formula; space group; method; remark; magnetic moment per atom [μ_B/atom]
orthorhombic Mg2ZnNiO4; Cmmm, orthorhombic; HSE06; not the ground state; 0.25